Calculations on PtCo3Si4 in #38 with r²SCAN yield a DOS near EF (about ±0.4 eV) of 0.329 states/eV per atom, a spin polarisation near the Fermi level of -40.21 % and a maximum site-projected spin moment of 0.802 μ_B.
With HSE, we obtain for a sheet of Sb4AsTe4Br in Cm (2 layers) (remark: doubtful) an electron affinity χ of 5.00 eV.